| Crystal | Case | Functional | Remark | Net Mo growth per cycle (100 °C) [atoms/nm²] |
|---|---|---|---|---|
| thermal ALD of Mo on Mo(110) from Mo(C6H6)2, then NH3 | doses: 10 Pa for 2 s then 100 Pa for 10 s, with 5 s purges | a mean-field microkinetic model on optB88-vdW//rev-vdW-DF2 (worse than guessing on published processes) | this model missed its lab check; the model has no sink for the precursor's carbon, so any that stays limits growth; no growth of Mo, with solid MoN favoured; that may be false, as this functional puts deposition too far uphill; not yet steady; the lack of growth may be false, as a ligand can't leave in the model | 0.00 |